Computed values

BEEF-vdW predicts that Al<sub>3</sub>Co<sub>2</sub>Rh (space group #123) has an average DOS within approximately ±0.2 eV of the Fermi level of 0.392 states/eV per atom, a spin polarization near E<sub>F</sub> of 27.48 % and a largest local spin magnetic moment μ<sub>spin</sub> of 0.169 Bohr magnetons.